Simulation summary

formula	system	method	remark	shortest bond length F-Mo (to the surface) [Å]	longest bond length F-Mo (to the surface) [Å]	height above the adsorbate-free surface's top heavy atom [Å]
half-monolayer (2×1) phase of O in triply coordinated sites on Mo(110)	F atom (bonded to 3 Mo of the surface; one of 2 alike) of reacted F2 (split into 2 × F (on Mo)), adsorbate coverage of 0.89 per nm²	r²SCAN+rVV10	other products may be lower	2.11	2.32	0.3